Calculations on Mo diffusion along the (11-22)[1-100] symmetric tilt grain boundary in hcp Ru with RPBE (remark: the same calculation in r2SCAN missed its lab check) yield an energy of Mo in the substitutional position above its ground-state configuration there of 0.00 eV and a relative stability of the Mo_Ru–V_Ru pair (energy above the most stable Mo state there) of 2.10 eV.